Calculated properties

compound	symmetry	system	functional	result
NiMnP	#189	biaxial ε∥ = +1.5%, (0001) plane	DFT (LDA)	unit-cell edge length a 5.809 Å; lattice constant c 3.319 Å; density 7.428 g/cm^3; mean nearest-neighbour (NN) spacing 2.234 Å; minimum first-shell distance around Mn 2.313 Å; longest Mn bond length in the first coordination shell 2.624 Å
BiNbLi2O6	#148	uniaxial strain ε = +1.5% along [0001]	DFT-PBEsol	unit-cell edge length a 5.186 Å; lattice constant c 14.53 Å; density 6.062 g/cm^3; mean nearest-neighbour (NN) spacing 1.976 Å; minimum first-shell distance around Bi 2.115 Å; longest Bi bond length in the first coordination shell 2.115 Å
ordered GeSe0.75Te0.25	#6	biaxial ε∥ = -2%, (001) plane	r2SCAN+rVV10	unit-cell edge length a 4.494 Å; lattice constant b 3.812 Å; density 5.652 g/cm^3; mean nearest-neighbour (NN) spacing 2.570 Å; minimum first-shell distance around Ge 2.536 Å
ordered Hf0.25Ti0.75Si	#47	biaxial ε∥ = +3%, (010) plane	DFT-PBE	unit-cell edge length a 3.808 Å; lattice constant b 4.155 Å; lattice constant c 7.873 Å; density 5.792 g/cm^3; mean nearest-neighbour (NN) spacing 2.719 Å; minimum first-shell distance around Ti 2.695 Å
Fe4OF7	Pc	-	PBE+U	unit-cell edge length a 5.801 Å; lattice constant b 4.780 Å; lattice constant c 10.86 Å; conventional unit cell angle β 98.10 degrees
SnHfPb2O6	#107	at 6 GPa	DFT-PBEsol	unit-cell edge length a 5.730 Å; lattice constant c 8.166 Å; density 10.00 g/cm^3; mean nearest-neighbour (NN) spacing 2.118 Å; minimum first-shell distance around O 1.982 Å; longest O bond length in the first coordination shell 2.116 Å
HfMoN2	P-3m1	-	DFT (LDA)	unit-cell edge length a 2.908 Å; lattice constant c 5.730 Å; density 11.97 g/cm^3; mean nearest-neighbour (NN) spacing 2.193 Å; minimum first-shell distance around Hf 2.235 Å; longest Hf bond length in the first coordination shell 2.235 Å
FeZnSe2	#115	uniaxial strain ε = +2% along [001]	rev-vdW-DF2	unit-cell edge length a 3.952 Å; lattice constant c 5.483 Å; density 5.412 g/cm^3; mean nearest-neighbour (NN) spacing 2.483 Å; minimum first-shell distance around Se 2.483 Å; longest Se bond length in the first coordination shell 2.483 Å
PbSiSb2	#160	-	rev-vdW-DF2	unit-cell edge length a 4.160 Å; lattice constant c 28.12 Å; density 5.660 g/cm^3; mean nearest-neighbour (NN) spacing 2.700 Å; minimum first-shell distance around Pb 2.949 Å; longest Pb bond length in the first coordination shell 2.949 Å
ordered In0.5Ga0.5P0.5As0.5	#160	biaxial ε∥ = -1.5%, (0001) plane	DFT-PBE	unit-cell edge length a 4.079 Å; lattice constant c 20.43 Å; density 4.915 g/cm^3; mean nearest-neighbour (NN) spacing 2.447 Å; minimum first-shell distance around P 2.379 Å; longest P bond length in the first coordination shell 2.534 Å
Co7Rh3	#156	-	DFT-PBEsol	unit-cell edge length a 2.564 Å; lattice constant c 20.24 Å; density 10.39 g/cm^3; mean nearest-neighbour (NN) spacing 2.472 Å; minimum first-shell distance around Rh 2.544 Å; longest Rh bond length in the first coordination shell 2.705 Å
MnLaSi3	#194	-	DFT-PBE	unit-cell edge length a 5.950 Å; lattice constant c 5.563 Å
Al6P5As	#156	-	DFT-PBEsol	unit-cell edge length a 3.891 Å; lattice constant c 19.06 Å; density 2.603 g/cm^3; mean nearest-neighbour (NN) spacing 2.373 Å; minimum first-shell distance around P 2.366 Å; longest P bond length in the first coordination shell 2.377 Å
ordered Sc0.6In0.4N	#139	-	DFT-PBEsol	unit-cell edge length a 3.207 Å; lattice constant c 22.76 Å; density 6.165 g/cm^3; mean nearest-neighbour (NN) spacing 2.228 Å
tungsten(VI) dioxydibromide	#51	uniaxial strain ε = +1% along [100]	rev-vdW-DF2	unit-cell edge length a 7.620 Å; lattice constant b 8.550 Å; lattice constant c 3.862 Å; density 4.959 g/cm^3; mean nearest-neighbour (NN) spacing 2.091 Å; minimum first-shell distance around O 1.794 Å
NiCoMo2P2	#189	at 4.5 GPa	DFT-PBE	unit-cell edge length a 5.777 Å; lattice constant c 7.511 Å; density 8.525 g/cm^3; mean nearest-neighbour (NN) spacing 2.274 Å; minimum first-shell distance around Ni 2.203 Å; longest Ni bond length in the first coordination shell 2.805 Å